* LuScZnIn [I4/mmm]: HSE atomic volume 21.9 Å3/atom
* Cs2Cd2SnTe4 [C2/m]: PBEsol+U atomic volume 36.9 Å3/atom
* LuHgOS [Cmme]: HSE atomic volume 18.9 Å3/atom
* GaAl$_4$AsSb$_4$ [R3m], +3% isotropic strain within the (0001) plane: r²SCAN atomic volume 29.4 Å3/atom
* WV2 [Fd-3m]: mBEEF atomic volume 13.9 Å3/atom
* CaPbCdO$_2$ICl [Cm]: MS-B86bl atomic volume 24.7 Å3/atom
* RbKLi$_2$Se$_2$ [P4mm], +3% isotropic strain within the (110) plane: r²SCAN atomic volume 26.8 Å3/atom
* Hf$_3$S$_2$SeTe$_3$ [R3]: rVV10 atomic volume 27.6 Å3/atom
* TlGa$_3$Al$_2$P$_6$ [P3m1]: HSE atomic volume 21.4 Å3/atom
* BeHg$_3$Te$_4$ [I-42m]: MS-PBEl atomic volume 31.5 Å3/atom
* InBNP [P3m1], pressurized to 2.5 GPa: PBEsol0 atomic volume 13.3 Å3/atom
* ZrRhSb [F-43m], +1% isotropic strain within the (110) plane: SCAN+rVV10 atomic volume 20.7 Å3/atom
* Mg$_2$HgZn$_5$Se$_8$ [P3m1], +1.5% axial strain in the [11-20] direction: r²SCAN atomic volume 24.5 Å3/atom
* Li$_2$ZnScInSe$_4$S [Cm]: GGA-PBEsol atomic volume 24.3 Å3/atom
* HfCoGe [P4/nmm]: BEEF-vdW atomic volume 15.5 Å3/atom
* Ge2Si [Imm2]: Tersoff (force field) atomic volume 21.7 Å3/atom
* Cs$_2$GeP$_2$ [Ibam]: GGA-PBEsol atomic volume 33.2 Å3/atom
* TiZr5 [C2/m]: HISS (remark: doubtful: it relaxed to a cell whose proportions differ from the given one's by over 8%) atomic volume 22.8 Å3/atom
* CuAl$_3$P$_2$Se$_2$ [P-4m2]: GGA-PBEsol atomic volume 20.9 Å3/atom
* LaAgIn$_5$ [P4/mmm]: DFT-LDA atomic volume 23.9 Å3/atom
* AlIrZn$_2$ [I-4m2]: r2SCAN+SOC atomic volume 13.7 Å3/atom
* CdPbGeO$_4$ [Pmc2$_1$], -0.8% isotropic strain within the (100) plane: r²SCAN atomic volume 13.8 Å3/atom
* GaAlSSe$_2$ [Cc], -4.5% isotropic strain within the (001) plane: r²SCAN atomic volume 22.4 Å3/atom
* Mg$_3$CdSe$_4$ [Cmmm]: HSE atomic volume 21.1 Å3/atom